Simulation summary

Q: What does r²SCAN give for C at the Σ9 (221)[1-10] symmetric tilt grain boundary in fcc Cu (interstitial, 2.61 solute atoms per nm²)?
A: The minimum C-Cu distance is 2.00 Å, the net atomic charge of the C solute from Bader analysis is -1.01 e and the Δδn (normal expansion, relative to clean GB) is 0.10 Å.